* SnOF2 in Pnma: HSE06 calculated band gap 4.33 eV
* HgCu8Ba7Si16O48 in P1: HSE06 V/N 13.8 Å³ per atom
* Sn4Te3S in R3m: r²SCAN+rVV10 total magnetic moment per atom 0.00 μB/atom
* orthorhombic Ba2SiO4: DD-r²SCANH with spin-orbit coupling calculated band gap 7.96 eV
* Fe3MnSiSe2Cl2 in P3m1: r2SCAN bulk modulus 31 GPa
* Pt2Ni3Fe in Cmmm, neutral Fe vacancy, μ_Fe at the Fe-rich limit: r2SCAN E_form 2.09 eV
* Sr27OTe26 in Fm-3m, no spin: r2SCAN V/N 36.9 Å³ per atom
* VNb11B23H(10-2) in Cm: r2SCAN E_surf 2.00 J m⁻²